DFT results

Calculations on the (11-20) surface of CrZrCN (R3m) (7.9 Å film) with HSE12s (remark: not the ground state) yield a total magnetic moment per atom of 0.55 μB/atom.